First-principles data

Crystal; Case; Method; Remark; Largest harmonic vibrational wavenumber with only the defect atoms free to move [cm⁻¹]; Bader partial charge on that fluorine [e]
F on O's site in amorphous In-Ga-Zn oxide (In:Ga:Zn = 2:2:1); charge +1, as a fluoride ion, with F bonded to In at 2.14 Å, In at 2.23 Å, In at 2.40 Å; r2SCAN; a learned potential made the glass; 381; -0.79
fluorine interstitial (F_i) in a-In-Ga-Zn-O with In:Ga:Zn = 1:2:1; -1 charge state, F as fluoride coordinated to Ga (1.87 Å) and In (2.18 Å); r2SCAN; a learned potential made the glass; 493; -0.79